Simulation summary

With PBEsol, we obtain for SnGa₂ZnO₆ (R3, No. 146) (+3% axial strain in the [11-20] direction) a calculated minimum vertical band gap of 1.663 eV.
Calculations on GaB₂P₂Sb (P3m1, No. 156) with r2SCAN yield an atomic volume of 16.6 Å³/atom.
Calculations on Nb₂SbO₇F (Cmmm, No. 65) ((001) in-plane biaxial strain of +3%) with mBJ yield a CBM effective mass of 0.34 mₑ.
Calculations on chalcopyrite ZnSnP2 (I-42d) (+1% biaxial strain in the (001) plane) with PET-MAD-S 1.6 (machine-learned potential) yield an atomic volume of 22.9 Å³/atom.
With r²SCAN+rVV10, we obtain for CuSnCd₂Se₄ (Imm2, No. 44) a crystallographic density Dx of 6.128 g/cm^3, a nearest-neighbor distance averaged over all atoms of 2.560 Å, a unit-cell edge length a of 7.067 Å, a lattice parameter b of 7.109 Å, a unit cell dimension c of 7.799 Å and a ⟨dNN⟩ (Se site, 4-fold coordination) of 2.709 Å.
As measured, MgGeO3 (phase not stated) has a formation enthalpy of -2.5046 eV/atom (298 K). Calculations on post-perovskite magnesium metagermanate with HSE06 yield an E_f of -2.11 eV per atom.
With LAK, we obtain for Cu2ZnTiS4 (Pmn21) a calculated minimum vertical band gap of 1.261 eV.
Calculations on Sn₄Au₃CuLa₂ (P-4m2, No. 115) with PBEsol yield an atomic volume of 23.2 Å³/atom.
Calculations on ScLiTe₂ (P-3m1, No. 164) with r²SCAN+D3(BJ) yield an atomic volume of 25.2 Å³/atom.
With HSE06, we obtain for KIBr2 (R-3m) a calculated minimum vertical band gap of 3.120 eV and a hole effective mass mh* harmonically averaged over directions of 2.001 mₑ.
Calculations on Zn₇HgS₇Se (P3m1, No. 156) with r2SCAN yield a calculated minimum vertical band gap of 0.687 eV.
Experiment gives unstrained Sr2Nb2O7 (layered perovskite, Cmc21) a band gap of 3.9 eV. With N12, we obtain for strontium pyroniobate (Sr₂Nb₂O₇) (Cmc2₁, No. 36) (-2.4% axial strain in the [001] direction) a calculated minimum vertical band gap of 2.712 eV.
Calculations on CrNi5Cu2 (I4/mmm) with WC yield a total magnetic moment per atom of 0.19 μB/atom.
Calculations on Pt₃V (P6₃/mmc, No. 194) (alternating spin-up and spin-down (0001) planes) with HSE06 yield a calculated VBM–CBM gap of 0.00 eV.
With r2SCAN, we obtain for sodium zinc antimonide (NaZnSb) (P4/nmm, No. 129) ((001) in-plane biaxial strain of +1.5%) a DOS within ~0.2 eV of EF of 0.097 states/eV per atom, a strain energy of 2.573 meV per atom and a mean in-plane stress σ∥ (positive = tensile) of 1.148 GPa.
Calculations on SnCaTeO₆ (P312, No. 149) with MACE-MPA-0 (machine-learned potential) yield an E_f of -1.97 eV per atom.
Calculations on alpha-cristobalite silica (P4₁2₁2, No. 92) (+4.5% shear deformation between [001] and [110]) with HSE06 yield a nearest-neighbor distance averaged over all atoms of 1.607 Å, a shortest Si–neighbor distance in the first coordination shell of 1.603 Å and a largest Si–ligand distance in the first coordination shell of 1.617 Å.
Calculations on lithium ytterbium sulfide (LiYbS₂) (R-3m, No. 166) with BEEF-vdW yield a CBM effective mass of 0.47 mₑ.
With HISS, we obtain for GaAlAu₆Sr₄ (Fmm2, No. 42) a calculated VBM–CBM gap of 0.00 eV.
Calculations on Al₃InBP₅ (Cm, No. 8) with HSE06 yield a crystallographic density Dx of 3.109 g/cm^3, a nearest-neighbor distance averaged over all atoms of 2.234 Å, a unit-cell edge length a of 12.50 Å, a lattice parameter b of 3.762 Å, a unit cell dimension c of 9.326 Å and a conventional unit cell angle β of 118.3 °.
Calculations on lead telluride (PbTe) (P6₃/mmc, No. 194) (ε = +2% along [0001], all other strain components zero) with SCAN yield a strain energy of 2.907 meV per atom and a uniaxial stress σ (positive in tension) of 1.472 GPa.
Calculations on InZnY₂ (Imm2, No. 44) with HSE12 (remark: doubtful: it includes the strain energy of another functional's geometry) yield an energy relative to the P4/mmm phase of 111.0 meV per atom.
Calculations on VInCsCl₆ (P312, No. 149) (↑↑ spin arrangement) with PBEsol yield an atomic volume of 31.2 Å³/atom.
With MACE-MPA-0 (machine-learned potential), we obtain for PbZn₃Te₄ (P-43m, No. 215) an E_f of -0.34 eV per atom.
Calculations on Hg4AgCuAl2 (R-3m) with vdW-DF3-opt1 yield a DOS within ~0.2 eV of EF of 0.302 states/eV per atom.
With r²SCAN+D3(BJ), we obtain for GaHgCl₄ (P-1, No. 2) (ε = +2.4% along [100], all other strain components zero) a calculated VBM–CBM gap of 3.13 eV.
Calculations on AlW₄Ti₅ (P4/mmm, No. 123) with LDA yield a DOS within ~0.2 eV of EF of 1.252 states/eV per atom.
Calculations on Cd6S2Se3Te (Pm) with GLLB-SC yield a CBM effective mass of 0.11 mₑ.
Calculations on Pt₇Sc (Fm-3m, No. 225) with PBEsol yield an atomic volume of 15.2 Å³/atom.
Calculations on PtIrBa₂O₆ (Fm-3m, No. 225) with PBEsol yield a DOS within ~0.2 eV of EF of 1.117 states/eV per atom.
With r2SCAN, we obtain for Ti₃Si (Fm-3m, No. 225) a total magnetic moment per atom of 0.46 μB/atom.
Calculations on delafossite CuScO₂ (R-3m, No. 166) ((11-20) in-plane biaxial strain of +1.5%) with r2SCAN (remark: doubtful) yield a hole effective mass mh* harmonically averaged over directions of 1.025 mₑ.